- Bi-for-Mo substitution in a freestanding 2H-phase MoTe2 monolayer: r2SCAN+rVV10 (remark: not checked against measurements) formation energy when neutral (from solid Bi and bcc Mo) 3.68 eV